Q: What does RPBE on rescaled r2SCAN geometries give for an isolated 1.32 nm thick (111) slab of Rh [Fm-3m] (6 monolayers, 300 K, transport along [10-1]) (remark: not checked against measurements; functionals differ widely on its moments)?
A: The ballistic conductance per width G/W at -0.2 eV relative to the Fermi level is 33.9 G₀/nm, the ballistic conductance per width G/W at -0.1 eV relative to the Fermi level is 33.4 G₀/nm, the ballistic conductance per width G/W at +0.1 eV relative to the Fermi level is 30.1 G₀/nm and the ballistic conductance per width G/W at +0.2 eV relative to the Fermi level is 30.3 G₀/nm.

Q: What does PBEsol on rescaled r2SCAN geometries give for an isolated 0.71 nm thick (100) slab of CoSi<sub>2</sub> [Fm-3m] (5 atomic layers, Si-terminated on both sides, ordered N adlayer of 7.1 atoms/nm² on the top surface, T = 300 K, transport along [001]) (remark: not checked against measurements)?
A: The ballistic conductance divided by width (G<sub>b</sub>/W) is 5.35 G₀/nm, the ballistic conductance per unit cross-sectional area is 0.585 ×10¹⁵ S/m², the bulk-normalized ballistic conductance per area is 0.726, the fraction of bulk conductivity at the same constant scattering time is 0.495 and the ballistic conductance normalised by that of the bare film for the same transport direction is 0.717.

Q: What does RPBE on rescaled r2SCAN geometries give for an isolated 3.04 nm thick (110) slab of AlNi [Pm-3m] (15 atomic layers thick, top surface covered by an ordered hydrogen overlayer at 8.6 atoms nm⁻², T = 300 K, current ∥ [001]) (remark: not checked against measurements)?
A: The ballistic conductance per width G/W at -0.2 eV relative to the Fermi level is 33.6 G₀/nm, the ballistic conductance per width G/W at -0.1 eV relative to the Fermi level is 33.1 G₀/nm, the ballistic conductance per width G/W at +0.1 eV relative to the Fermi level is 31.2 G₀/nm and the ballistic conductance per width G/W at +0.2 eV relative to the Fermi level is 29.0 G₀/nm.

Task: estimate the RPBE on rescaled r2SCAN geometries result for an isolated 1.02 nm thick (100) slab of ScAl<sub>3</sub> [Pm-3m] (5 atomic layers, Al-terminated on both sides, ordered H adlayer of 6 atoms/nm² on the top surface, T = 300 K, transport along [010]) (remark: not checked against measurements).
Answer: ballistic conductance per width G/W at -0.2 eV relative to the Fermi level 6.25 G₀/nm, ballistic conductance per width G/W at -0.1 eV relative to the Fermi level 7.36 G₀/nm, ballistic conductance per width G/W at +0.1 eV relative to the Fermi level 7.50 G₀/nm and ballistic conductance per width G/W at +0.2 eV relative to the Fermi level 7.13 G₀/nm

Q: What does RPBE on rescaled r2SCAN geometries give for an isolated 1.37 nm thick (111) slab of Mo [Im-3m] (15 monolayers, 300 K, transport along [10-1]) (remark: not checked against measurements)?
A: The ballistic conductance divided by width (G<sub>b</sub>/W) is 9.08 G₀/nm, the ballistic conductance per unit cross-sectional area is 0.512 ×10¹⁵ S/m², the bulk-normalized ballistic conductance per area is 0.438 and the fraction of bulk conductivity at the same constant scattering time is 0.145.

Q: What does DFT-r2SCAN give for an isolated 5.06 nm thick (110) slab of Cu [Fm-3m] (40 monolayers, 300 K, transport along [1-10]) (remark: not checked against measurements)?
A: The ballistic conductance divided by width (G<sub>b</sub>/W) is 75.9 G₀/nm, the ballistic conductance per unit cross-sectional area is 1.16 ×10¹⁵ S/m², the bulk-normalized ballistic conductance per area is 0.990 and the fraction of bulk conductivity at the same constant scattering time is 0.930.

Task: estimate the DFT-r2SCAN result for an isolated 1.16 nm thick (100) slab of Ir [Fm-3m] (6 atomic layers thick, top surface covered by an ordered nitrogen overlayer at 6.7 atoms nm⁻², T = 300 K, current ∥ [011]) (remark: not checked against measurements; the adsorbed layer is unstable against desorbing as molecules).
Answer: ballistic conductance per width G/W at -0.2 eV relative to the Fermi level 18.6 G₀/nm, ballistic conductance per width G/W at -0.1 eV relative to the Fermi level 17.3 G₀/nm, ballistic conductance per width G/W at +0.1 eV relative to the Fermi level 18.7 G₀/nm and ballistic conductance per width G/W at +0.2 eV relative to the Fermi level 18.8 G₀/nm

Q: What does PBEsol on rescaled r2SCAN geometries give for an isolated 3.13 nm thick (100) slab of AlRu [Pm-3m] (conduction along [010] at 300 K, 21 layers of atoms, each face ending in aluminum) (remark: not checked against measurements)?
A: The ballistic conductance divided by width (G<sub>b</sub>/W) is 44.9 G₀/nm, the ballistic conductance per unit cross-sectional area is 1.11 ×10¹⁵ S/m², the bulk-normalized ballistic conductance per area is 0.870 and the fraction of bulk conductivity at the same constant scattering time is 0.824.

Q: What does DFT-r2SCAN give for an isolated 1.13 nm thick (110) slab of MoSi<sub>2</sub> [I4/mmm] (5 atomic layers thick, top surface covered by an ordered oxygen overlayer at 5.6 atoms nm⁻², T = 300 K, current ∥ [1-1-1]) (remark: not checked against measurements)?
A: The ballistic conductance per width G/W at -0.2 eV relative to the Fermi level is 3.22 G₀/nm, the ballistic conductance per width G/W at -0.1 eV relative to the Fermi level is 2.81 G₀/nm, the ballistic conductance per width G/W at +0.1 eV relative to the Fermi level is 5.04 G₀/nm and the ballistic conductance per width G/W at +0.2 eV relative to the Fermi level is 5.53 G₀/nm.

Task: estimate the PBEsol on rescaled r2SCAN geometries result for an isolated 0.24 nm thick (111) slab of Au [Fm-3m] (1 atom thick, at 300 K, current in the [1-21] direction) (remark: not checked against measurements).
Answer: ballistic conductance per width G/W at -0.2 eV relative to the Fermi level 2.71 G₀/nm, ballistic conductance per width G/W at -0.1 eV relative to the Fermi level 2.83 G₀/nm, ballistic conductance per width G/W at +0.1 eV relative to the Fermi level 2.91 G₀/nm and ballistic conductance per width G/W at +0.2 eV relative to the Fermi level 2.95 G₀/nm

Task: estimate the PBEsol + non-self-consistent spin-orbit coupling on rescaled r2SCAN geometries result for an isolated 0.76 nm thick (111) slab of RuSi [Pm-3m] (conduction along [10-1] at 300 K, 9 layers of atoms, each face ending in silicon) (remark: not checked against measurements).
Answer: ballistic conductance divided by width (G<sub>b</sub>/W) 6.41 G₀/nm, ballistic conductance per unit cross-sectional area 0.657 ×10¹⁵ S/m², bulk-normalized ballistic conductance per area 1.52 and fraction of bulk conductivity at the same constant scattering time 0.854

Task: estimate the PBEsol on rescaled r2SCAN geometries result for a free-standing 1.11 nm thick (0001) film of MoP [P-6m2] (7 atomic layers, both faces Mo-terminated, with 5.5 O atoms/nm² adsorbed in an ordered layer on the top face, 300 K, current along [1-100]) (remark: not checked against measurements).
Answer: ballistic conductance per width G/W at -0.2 eV relative to the Fermi level 10.1 G₀/nm, ballistic conductance per width G/W at -0.1 eV relative to the Fermi level 9.70 G₀/nm, ballistic conductance per width G/W at +0.1 eV relative to the Fermi level 7.12 G₀/nm and ballistic conductance per width G/W at +0.2 eV relative to the Fermi level 6.98 G₀/nm

Q: What does DFT-r2SCAN give for an isolated 1.07 nm thick (0001) slab of Ru [P6<sub>3</sub>/mmc] (5 atomic layers thick, top surface covered by an ordered hydrogen overlayer at 7.9 atoms nm⁻², T = 300 K, current ∥ [1-100]) (remark: not checked against measurements)?
A: The ballistic conductance per width G/W at -0.2 eV relative to the Fermi level is 20.2 G₀/nm, the ballistic conductance per width G/W at -0.1 eV relative to the Fermi level is 21.7 G₀/nm, the ballistic conductance per width G/W at +0.1 eV relative to the Fermi level is 21.9 G₀/nm and the ballistic conductance per width G/W at +0.2 eV relative to the Fermi level is 21.8 G₀/nm.

Task: estimate the RPBE on rescaled r2SCAN geometries result for an isolated 1.84 nm thick (110) slab of Al<sub>2</sub>Cu [I4/mcm] (17 atomic layers, Al termination on both faces, as-cut d<sub>12</sub> = 1.35 Å to the subsurface Al layer, ordered O overlayer on the top face, coverage 4.9 atoms nm⁻², T = 300 K, I ∥ [1-1-1]) (remark: not checked against measurements).
Answer: ballistic conductance per width G/W at -0.2 eV relative to the Fermi level 14.6 G₀/nm, ballistic conductance per width G/W at -0.1 eV relative to the Fermi level 14.0 G₀/nm, ballistic conductance per width G/W at +0.1 eV relative to the Fermi level 14.2 G₀/nm and ballistic conductance per width G/W at +0.2 eV relative to the Fermi level 14.2 G₀/nm

Q: What does DFT-r2SCAN give for an isolated 0.62 nm thick (110) slab of CoSi [P2<sub>1</sub>3] (12-atomic-layer slab, Si-terminated on both sides, each cut 0.58 Å above the next Co/Si layer, transport along [001] at 300 K) (remark: not checked against measurements; magnetic here, unlike the bulk, perhaps spuriously; functionals differ widely on its moments)?
A: The ballistic conductance per width G/W at -0.2 eV relative to the Fermi level is 1.68 G₀/nm, the ballistic conductance per width G/W at -0.1 eV relative to the Fermi level is 1.69 G₀/nm, the ballistic conductance per width G/W at +0.1 eV relative to the Fermi level is 1.83 G₀/nm and the ballistic conductance per width G/W at +0.2 eV relative to the Fermi level is 2.28 G₀/nm.

Task: estimate the DFT-PBEsol result for an isolated 0.8 nm thick (110) slab of AlCo [Pm-3m] (4 atomic layers thick, top surface covered by an ordered oxygen overlayer at 8.9 atoms nm⁻², T = 300 K, current ∥ [001]) (remark: not checked against measurements).
Answer: ballistic conductance per width G/W at -0.2 eV relative to the Fermi level 9.12 G₀/nm, ballistic conductance per width G/W at -0.1 eV relative to the Fermi level 9.69 G₀/nm, ballistic conductance per width G/W at +0.1 eV relative to the Fermi level 9.09 G₀/nm and ballistic conductance per width G/W at +0.2 eV relative to the Fermi level 8.91 G₀/nm

Task: estimate the RPBE on rescaled r2SCAN geometries result for an isolated 0.4 nm thick (010) slab of Ru<sub>2</sub>Si [Pnma] (2 monolayers, 300 K, transport along [001]) (remark: not checked against measurements; very sensitive to the Fermi level).
Answer: ballistic conductance per width G/W at -0.2 eV relative to the Fermi level 3.26 G₀/nm, ballistic conductance per width G/W at -0.1 eV relative to the Fermi level 2.52 G₀/nm, ballistic conductance per width G/W at +0.1 eV relative to the Fermi level 3.12 G₀/nm and ballistic conductance per width G/W at +0.2 eV relative to the Fermi level 4.33 G₀/nm

Task: estimate the PBEsol + non-self-consistent spin-orbit coupling on rescaled r2SCAN geometries result for an isolated 0.47 nm thick (111) slab of Ag [Fm-3m] (2 monolayers, 300 K, transport along [10-1]) (remark: not checked against measurements).
Answer: ballistic conductance per width G/W at -0.2 eV relative to the Fermi level 5.73 G₀/nm, ballistic conductance per width G/W at -0.1 eV relative to the Fermi level 5.94 G₀/nm, ballistic conductance per width G/W at +0.1 eV relative to the Fermi level 6.12 G₀/nm and ballistic conductance per width G/W at +0.2 eV relative to the Fermi level 6.01 G₀/nm

Q: What does DFT-r2SCAN give for an isolated 0.64 nm thick (001) slab of TiSi<sub>2</sub> [Fddd] (a < b < c, 3 atomic layers thick, T = 300 K, transport along [1-10]) (remark: not checked against measurements)?
A: The ballistic conductance divided by width (G<sub>b</sub>/W) is 4.09 G₀/nm, the ballistic conductance per unit cross-sectional area is 0.496 ×10¹⁵ S/m², the bulk-normalized ballistic conductance per area is 0.797 and the fraction of bulk conductivity at the same constant scattering time is 0.343.

Q: What does PBEsol on rescaled r2SCAN geometries give for an isolated 1.75 nm thick (100) slab of W [Im-3m] (11 monolayers, 300 K, transport along [001]) (remark: not checked against measurements)?
A: The ballistic conductance per width G/W at -0.2 eV relative to the Fermi level is 18.1 G₀/nm, the ballistic conductance per width G/W at -0.1 eV relative to the Fermi level is 16.5 G₀/nm, the ballistic conductance per width G/W at +0.1 eV relative to the Fermi level is 17.0 G₀/nm and the ballistic conductance per width G/W at +0.2 eV relative to the Fermi level is 17.1 G₀/nm.

Q: What does PBEsol + non-self-consistent spin-orbit coupling on rescaled r2SCAN geometries give for an isolated 0.72 nm thick (0001) slab of TaN [P-6m2] (conduction along [1-100] at 300 K, 5 layers of atoms, each face ending in tantalum) (remark: not checked against measurements; functionals differ widely on its moments)?
A: The ballistic conductance divided by width (G<sub>b</sub>/W) is 8.06 G₀/nm, the ballistic conductance per unit cross-sectional area is 0.870 ×10¹⁵ S/m², the bulk-normalized ballistic conductance per area is 45.9 and the fraction of bulk conductivity at the same constant scattering time is 45.1.